Compound & Symmetry & Functional & Remark & Highest zone-center phonon frequency [cm-1] \\
\hline
AlB3P2As2 & P3m1, No. 156 & DFT (PBEsol) & without LO-TO splitting & 729 \\